Simulation summary

Formula	System	Theory	Remark	C_Q (e²qQ/h) of ¹⁷O [MHz]
amorphous Ga-Zn mixed oxide with a molar Ga-to-Zn ratio of 1:1	O atom (bonded to 2 Ga and 1 Zn at 1.85 to 1.98 Å), sample 7, generated by quenching, no defect introduced	HSE06 on r2SCAN geometries	such values missed their lab check; a learned potential made the glass	5.90